Computed values

MACE-MPA-0+D3(BJ) (machine-learned potential) gives BaSr2Tl4O9 (space group R32) a formation energy of -1.65 eV per atom. r²SCAN-L gives Y₂SiSe (space group R3̄m) a formation energy of -1.45 eV per atom. r²SCAN+D3(BJ)-ATM gives MgBe₂ZnSe₄ (space group P4̄2m) a formation energy of -0.98 eV per atom. PBEsol predicts that NbRuIrCu (space group Pmmm) has a formation energy of -0.23 eV per atom. SevenNet-l3i5 (machine-learned potential) predicts that PbTi₂SnO₆ (space group Amm2) has a formation energy of -2.32 eV per atom. OFR2 predicts that MgScAu₂Si₂ (space group P6̄m2) has a formation energy of -0.59 eV per atom. PET-MAD-S 1.6 (machine-learned potential) gives Sc4BiAs2Te (space group Cmmm) a formation energy of -1.28 eV per atom. PET-MAD-S 1.6 (machine-learned potential) gives Na2BeGeS4 (space group I-4) a formation energy of -1.08 eV per atom. HSE06 gives W₂VSe₄Te₂ (space group P3m1) (remark: doubtful: it includes the strain energy of another functional's geometry) a formation energy of -0.53 eV per atom. HSE06 predicts that ZrSc₇Sn₄ (space group I4̄2m) has a formation energy of -0.66 eV per atom. HSE06 predicts that Na₂BaSnCl₆ (space group R3) has a formation energy of -1.89 eV per atom. PET-MAD-S 1.6 (machine-learned potential) predicts that W3TiC4 (space group Cmm2) has a formation energy of -0.33 eV per atom. r²SCAN+rVV10 predicts that Mg₃Mn₂HgS₆ (space group P3m1) (remark: not the ground state) has a formation energy of -1.26 eV per atom. optPBE-vdW gives NbPt₂Se₄Te₂ (space group C2/m) a formation energy of -0.32 eV per atom. PBEsol gives Cs₃BrCl₂ (space group Cmcm) a formation energy of -1.96 eV per atom. r²SCAN+D3(BJ)-ATM+SOC gives ordered Fr₂Se₀.₅S₂.₅ (space group Cm) a formation energy of -1.01 eV per atom.